Calculated properties

Task: estimate the vdW-DF-C09 result for a sheet of PtSeTe (P-3m1) (1 layer) (remark: doubtful: it includes the strain energy of another functional's geometry).
Answer: ΔEf -0.16 eV/atom

Task: estimate the r2SCAN+SOC result for intermetallic Y3PtPd2Sn3 (P-62m) (remark: doubtful: it includes the strain energy of another functional's geometry).
Answer: ΔEf -1.05 eV/atom

Task: estimate the r2SCAN+D3(BJ) result for Zr2Hf2SeS3Te4 (Cm).
Answer: ΔEf -1.36 eV/atom

Task: estimate the BEEF-vdW result for niobium molybdenum selenide (NbMoSe4) (Pmma).
Answer: ΔEf -0.72 eV/atom

Q: What does MACE-MPA-0 (machine-learned potential) give for intermetallic PdFe3CuNi2 (P1)?
A: The ΔEf is 0.01 eV/atom.

Task: estimate the HSE result for IrGaO4 (I41md).
Answer: ΔEf -1.13 eV/atom

Task: estimate the TPSS result for Mg2CaAsP (Cmmm).
Answer: ΔEf -0.82 eV/atom

Q: What does r2SCAN+D3(BJ)-ATM give for La6CO5 (C2/m)?
A: The ΔEf is -2.69 eV/atom.

Task: estimate the GGA-PBEsol result for nickel aluminum boride (NiAl2B2) (P4/mbm).
Answer: ΔEf -0.20 eV/atom

Q: What does PET-OMAD-S+D3(BJ) (machine-learned potential) give for BiI2Br (P1)?
A: The ΔEf is -0.88 eV/atom.

Task: estimate the HSE result for scandium zirconium nitride (ScZrN2) (R-3m) (remark: doubtful: it includes the strain energy of another functional's geometry).
Answer: ΔEf -2.00 eV/atom

Q: What does PET-OMat-S+D3(BJ) (machine-learned potential) give for a two-dimensional structure of MoW2S4Te2 (Cm) (1-layer-thick film)?
A: The ΔEf is -0.57 eV/atom.

Q: What does r2SCAN+SOC give for PdSbF6 (Fm-3m)?
A: The ΔEf is -1.96 eV/atom.

Q: What does PET-OMat-S (machine-learned potential) give for TlScGeCl6 (P312)?
A: The ΔEf is -1.65 eV/atom.

Task: estimate the SevenNet-l3i5 (machine-learned potential) result for intermetallic PtAuGa2 (Pmc21).
Answer: ΔEf -0.46 eV/atom

Q: What does PET-OMat-S (machine-learned potential) give for Ru3FeSc2C2P2 (Cm)?
A: The ΔEf is -0.63 eV/atom.